Computed values

## oxidative addition reaction Rh(Me-amd)(CO)$_{2}$(g) + HF(g) → RhH(Me-amd)F(CO)$_{2}$(g), Me-amd: N,N'-dimethylacetamidinate
ωB97X-D3(BJ) results
remark: a species has a lower, rearranged form
fluorine–hydrogen distance across the broken bond in the product: 2.51 Å
F–H Mayer bond order in the product (broken bond): 0.00
length of the newly formed Rh–F bond in the product: 1.97 Å
product Mayer bond order for the newly created Rh–F bond: 0.68
length of the newly formed Rh–H bond in the product: 1.55 Å
product Mayer bond order for the newly created Rh–H bond: 0.87